Computed values

At the B3LYP-D4/C-PCM level, the first intermediate in the aqueous cleavage of the Si-C bond of SiF3-CH2NH2 (a cluster model of a low-k film, as made or after a plasma) by water (3 further explicit waters, in pure water, associative path; at this point: adduct) shows a Si–C distance to the leaving group of 1.895 angstrom, a Si–O distance to the incoming group of 1.674 angstrom and an angle between the newly formed bond and the leaving-group bond of 124 deg.